[binary-encounter-Bethe (BEB) theory on Hartree-Fock orbitals with an ωB97M-V threshold] gaseous Ni(O2CH), name: (formato)nickel (remark: not checked against measurements; Hartree-Fock's electronic state may differ from DFT's): total electron-impact ionization cross section at 10 eV = 0.0358 Å², total electron-impact ionization cross section at 12 eV = 0.133 Å², total electron-impact ionization cross section at 15 eV = 0.717 Å², total electron-impact ionization cross section at 20 eV = 1.98 Å², total electron-impact ionization cross section at 30 eV = 4.19 Å², total electron-impact ionization cross section at 50 eV = 6.48 Å²
[a collision-limit estimate on CCSD(T)//PBE0-D3(BJ) with Lindemann falloff] the gas-phase reaction NHNH → NHN + H (remark: not checked against measurements): log10 of an upper bound on the rate constant in s⁻¹ (300 °C, in 100 Pa of N2) = -13.7